formula	symmetry	case	functional	result
Co4N	Pm-3m	on the lattice of Mn4N	DFT (PBEsol)	mean distance to the nearest neighbour 1.995 Å; mean distance from the Co site to its first shell of neighbours 2.351 Å
barium titanate	P4mm, No. 99	in the PbTiO3 lattice	DFT (PBE)	mean distance to the nearest neighbour 2.052 Å; mean distance from the Ba site to its 8 nearest neighbours 2.768 Å
FeGeRh	P-62m, No. 189	strained +6.75% in shear between [11-20] and [1-100]	DFT (PBEsol)	mean distance to the nearest neighbour 2.441 Å; shortest distance from Ge to its first shell of neighbours 2.373 Å; longest distance from Ge to its first shell of neighbours 2.692 Å
Fe3Pb4Ru	R3, No. 146	in the RuFe3Sn4 lattice	DFT (PBEsol)	mean distance to the nearest neighbour 2.615 Å; mean distance from the Pb site to its 13 nearest neighbours 2.896 Å
K2O6WZr	P4/mmm, No. 123	-2.4% equibiaxial strain in (100), other strain components zero	DFT (PBEsol)	mean distance to the nearest neighbour 2.093 Å; shortest distance from O to its first shell of neighbours 1.847 Å; longest distance from O to its first shell of neighbours 2.010 Å
CsPbCl3	Pm-3m	on the lattice of CsPbBr3	DFT (PBE)	mean distance to the nearest neighbour 3.254 Å; mean distance from the Cl site to its 2 nearest neighbours 3.005 Å
In2Ga2AlAs5	Cm	on the lattice of In2Ga2AlP5	DFT (PBEsol)	mean distance to the nearest neighbour 2.397 Å; mean distance from the As site to its 4 nearest neighbours 2.437 Å
ordered TaMoGe1.5Si2.5	Amm2, No. 38	in the V2Mo2Ge3Si5 lattice	r2SCAN meta-GGA	mean distance to the nearest neighbour 2.609 Å; mean distance from the Ta site to its 10 nearest neighbours 2.628 Å
As2Pd3Se2	C2/m, No. 12	strained +1.8% in shear between [010] and [001]	DFT (PBEsol)	mean distance to the nearest neighbour 2.487 Å; shortest distance from Pd to its first shell of neighbours 2.465 Å; longest distance from Pd to its first shell of neighbours 3.157 Å
Fe5Pt	P-3m1, No. 164	in the PtCu5 lattice	DFT (PBEsol)	mean distance to the nearest neighbour 2.517 Å; mean distance from the Fe site to its 12 nearest neighbours 2.573 Å
GeBiSbSe4	-	sheet	DFT-LDA	mean distance to the nearest neighbour 2.764 Å; height between the outermost atoms 10.28 Å; lattice constant a 3.965 Å; mean distance from the Se site to its first shell of neighbours 2.867 Å
Ge2C3	R3m	on the lattice of Si2C3	rev-vdW-DF2	mean distance to the nearest neighbour 1.749 Å; mean distance from the Ge site to its first shell of neighbours 1.851 Å
Al2As2GaP	P3m1, No. 156	+2.25% equibiaxial strain in (0001), other strain components zero	DFT (PBE)	mean distance to the nearest neighbour 2.461 Å; shortest distance from As to its first shell of neighbours 2.498 Å; longest distance from As to its first shell of neighbours 2.508 Å
ordered InTe0.5Se0.25S0.25	P3m1, No. 156	+1.5% equibiaxial strain in (0001), other strain components zero	PBE+D3(BJ)	mean distance to the nearest neighbour 2.733 Å; shortest distance from Se to its first shell of neighbours 2.696 Å; longest distance from Se to its first shell of neighbours 2.696 Å
ordered PbS0.2Te0.8	I4/mmm, No. 139	strained +3.38% in shear between [001] and [100]	DFT (PBE)	mean distance to the nearest neighbour 3.150 Å; shortest distance from S to its first shell of neighbours 2.979 Å; longest distance from S to its first shell of neighbours 3.241 Å
O4SrTaZn	I4mm, No. 107	in the SrZnRuO4 lattice	DFT (PBEsol)	mean distance to the nearest neighbour 1.938 Å; mean distance from the Ta site to its 6 nearest neighbours 1.956 Å
GeNiSTe	R3m, No. 160	in the SnGeSTe lattice	DFT (PBEsol)	mean distance to the nearest neighbour 2.519 Å; mean distance from the Ni site to its 3 nearest neighbours 2.485 Å
ordered ReTe1.5S0.5	-	freestanding sheet	DFT (PBEsol)	mean distance to the nearest neighbour 2.521 Å; height between the outermost atoms 3.724 Å; lattice constant a 3.231 Å; lattice constant b 6.144 Å; mean distance from the Re site to its 6 nearest neighbours 2.639 Å
SSeTi	P-3m1, No. 164	in the HfSSe lattice	PBE+D3(BJ)	mean distance to the nearest neighbour 2.537 Å; mean distance from the Ti site to its 6 nearest neighbours 2.537 Å
In5AlAs6	Immm	on the lattice of In5AlSb6	DFT (PBE)	mean distance to the nearest neighbour 2.966 Å; mean distance from the As site to its first shell of neighbours 3.307 Å
Cu2GeO4	I-42m	on the lattice of Cu2SiO4	r2SCAN meta-GGA	mean distance to the nearest neighbour 1.802 Å; mean distance from the Ge site to its 4 nearest neighbours 1.761 Å
F6LaLu	P2/m, No. 10	uniaxial ε_[010] = +2.4%, ε_⊥ = 0	DFT (PBE)	mean distance to the nearest neighbour 2.273 Å; shortest distance from La to its first shell of neighbours 2.242 Å; longest distance from La to its first shell of neighbours 2.480 Å
tungsten diphosphide	Cmc21, No. 36	strained +3.38% in shear between [100] and [010]	DFT (PBEsol)	mean distance to the nearest neighbour 2.257 Å; shortest distance from P to its first shell of neighbours 2.160 Å; longest distance from P to its first shell of neighbours 2.160 Å
WMoO6	Imma	+3% biaxial strain in the (001) plane, other dimensions held	r2SCAN meta-GGA	mean distance to the nearest neighbour 1.838 Å; shortest distance from W to its first shell of neighbours 1.743 Å; longest distance from W to its first shell of neighbours 1.944 Å
ordered HgSe0.5Te0.5	P3m1, No. 156	in the Cd2SeTe lattice	DFT-LDA	mean distance to the nearest neighbour 2.645 Å; mean distance from the Hg site to its 4 nearest neighbours 2.684 Å
ordered ZnS0.2Se0.4Te0.4	R3m, No. 160	uniaxial ε_[11-20] = +2.4%, ε_⊥ = 0	DFT (PBE)	mean distance to the nearest neighbour 2.492 Å; shortest distance from Te to its first shell of neighbours 2.616 Å; longest distance from Te to its first shell of neighbours 2.678 Å
GePdTi	P-62m, No. 189	-1.5% equibiaxial strain in (0001), other strain components zero	DFT (PBE)	mean distance to the nearest neighbour 2.553 Å; shortest distance from Pd to its first shell of neighbours 2.467 Å; longest distance from Pd to its first shell of neighbours 2.516 Å
CdZn6O7	R3m	on the lattice of MgZn6O7	DFT (PBEsol)	mean distance to the nearest neighbour 1.949 Å; mean distance from the Cd site to its 4 nearest neighbours 2.128 Å
cubic pyrochlore cadmium pyroniobate	-	in the Cd2Re2O7 lattice	DFT (PBEsol)	mean distance to the nearest neighbour 2.026 Å; mean distance from the Nb site to its 6 nearest neighbours 1.952 Å
lead zirconate	P4mm, No. 99	in the PbTiO3 lattice	rev-vdW-DF2	mean distance to the nearest neighbour 2.079 Å; mean distance from the Zr site to its first shell of neighbours 1.948 Å
Mo5N6Ti	P-3m1, No. 164	in the Hf5TiN6 lattice	DFT (PBE)	mean distance to the nearest neighbour 2.197 Å; mean distance from the Mo site to its 6 nearest neighbours 2.259 Å
ordered Zr0.5Ti0.5Si2	F222, No. 22	strained +1.12% in shear between [010] and [100]	DFT (PBE)	mean distance to the nearest neighbour 2.608 Å; shortest distance from Zr to its first shell of neighbours 2.651 Å; longest distance from Zr to its first shell of neighbours 2.890 Å